DFT results

Task: estimate the DFT (LDA) result for CuIn₄GaS₈ (F4̄3m, cubic) (biaxial ε∥ = -2%, (111) plane).
Answer: density of electronic states g(E) within roughly 0.4 eV on either side of the Fermi level 0.061 states/eV per atom, energy difference ΔE with respect to the unstrained lattice 8.248 meV atom⁻¹ and average of the two in-plane principal stresses (tension taken as positive) -3.313 GPa

Q: What does PET-OMat-S (machine-learned potential) give for In₆AlSb₇ (R3, rhombohedral) (biaxial ε∥ = -2.4%, (0001) plane)?
A: The energy difference ΔE with respect to the unstrained lattice is 10.92 meV atom⁻¹ and the average of the two in-plane principal stresses (tension taken as positive) is -2.128 GPa.

Task: estimate the DFT-PBEsol result for LuRuB (P6̄2m, hexagonal) (biaxial ε∥ = +1%, (0001) plane).
Answer: average of the two in-plane principal stresses (tension taken as positive) 2.735 GPa

Q: What does SevenNet-0 (machine-learned potential) give for Pd5AuSn2 (Amm2)?
A: The arithmetic mean of the Voigt and Reuss shear moduli is 16.49 GPa, the modulus of elasticity (Hill average) is 47.50 GPa, the isotropic Poisson ratio (VRH) is 0.441, the longitudinal sound velocity vl (polycrystalline) is 3.630 km/s, the S-wave velocity of the polycrystalline material is 1.183 km/s and the Debye temperature derived from elastic moduli is 155.8 K.